Pd3Au4Zn2 in No. 12 | DFT (r2SCAN) | states at Fermi level with spin-orbit coupling 0.31 per eV per atom
Ca2RuSnN in P4/mmm | DFT (r2SCAN) | states at Fermi level with spin-orbit coupling 0.45 per eV per atom
NbAuAl2 in P4/mmm | DFT (r2SCAN) | states at Fermi level with spin-orbit coupling 0.33 per eV per atom
NiAu5 in C2/m | DFT (r2SCAN) | states at Fermi level with spin-orbit coupling 0.38 per eV per atom
La6Ag5Sn in No. 71 | DFT (r2SCAN) | states at Fermi level with spin-orbit coupling 0.98 per eV per atom
In3AlTe4 in No. 31 | r2SCAN+rVV10 | states at Fermi level with spin-orbit coupling 0.25 per eV per atom
In4PbBi3 in No. 140 | r2SCAN+rVV10 | states at Fermi level with spin-orbit coupling 0.43 per eV per atom
Hf3Pd12Ga in P4/mmm | DFT (r2SCAN) | states at Fermi level with spin-orbit coupling 0.13 per eV per atom
Ba2InReO6 in No. 225 | DFT (r2SCAN) | states at Fermi level with spin-orbit coupling 0.41 per eV per atom
Ca2PaH8 in Immm | DFT (r2SCAN) | states at Fermi level with spin-orbit coupling 0.17 per eV per atom
Y3Mg2RhIr2Sn in No. 38 | DFT (r2SCAN) | states at Fermi level with spin-orbit coupling 0.58 per eV per atom
Sr3In2Sn4 in C2/m | DFT (r2SCAN) | states at Fermi level with spin-orbit coupling 0.39 per eV per atom
Ni2BiAs in No. 57 | DFT (r2SCAN) | states at Fermi level with spin-orbit coupling 0.62 per eV per atom
BaIr4Si4 in No. 87 | DFT (r2SCAN) | states at Fermi level with spin-orbit coupling 0.38 per eV per atom
MnAlTe4 in P2/m | r2SCAN+rVV10 | states at Fermi level with spin-orbit coupling 0.41 per eV per atom
Ni5Pt4Au in No. 123 | DFT (r2SCAN) | states at Fermi level with spin-orbit coupling 1.04 per eV per atom
HfAg in No. 129 | DFT (r2SCAN) | states at Fermi level with spin-orbit coupling 0.54 per eV per atom
NiAu2Sn4 in No. 12 | DFT (r2SCAN) | states at Fermi level with spin-orbit coupling 0.37 per eV per atom
PtInTe4 in C2/m | r2SCAN+rVV10 | states at Fermi level with spin-orbit coupling 0.36 per eV per atom
Pd8Sb2Te in No. 12 | DFT (r2SCAN) | states at Fermi level with spin-orbit coupling 0.38 per eV per atom
LaIrPd2Al4 in No. 166 | DFT (r2SCAN) | states at Fermi level with spin-orbit coupling 0.39 per eV per atom
Sr2CaPt2 in No. 127 | DFT (r2SCAN) | states at Fermi level with spin-orbit coupling 0.22 per eV per atom
Ta2Mn3Co in R-3m | DFT (r2SCAN) | states at Fermi level with spin-orbit coupling 0.48 per eV per atom | cohesive energy with spin-orbit coupling 5.01 eV/atom
CoRh2Pt3 in No. 11 | DFT (r2SCAN) | states at Fermi level with spin-orbit coupling 0.97 per eV per atom | cohesive energy with spin-orbit coupling 5.16 eV/atom
Ta2MoPd in No. 123 | DFT (r2SCAN) | states at Fermi level with spin-orbit coupling 0.79 per eV per atom
Ti6Bi2As in No. 189 | DFT (r2SCAN) | states at Fermi level with spin-orbit coupling 0.85 per eV per atom
Ti6IrAs2 in No. 189 | DFT (r2SCAN) | states at Fermi level with spin-orbit coupling 0.70 per eV per atom
RbAgPb2Cl7 in No. 119 | r2SCAN+rVV10 | states at Fermi level with spin-orbit coupling 0.31 per eV per atom
MnTi2Te6 in No. 12 | r2SCAN+rVV10 | states at Fermi level with spin-orbit coupling 0.35 per eV per atom
PuMn2 in No. 166 | DFT (r2SCAN) | states at Fermi level with spin-orbit coupling 0.64 per eV per atom
NbVWMo3 in No. 11 | DFT (r2SCAN) | states at Fermi level with spin-orbit coupling 0.50 per eV per atom
Am6MoO12 in No. 148 | DFT (r2SCAN) | states at Fermi level with spin-orbit coupling 0.16 per eV per atom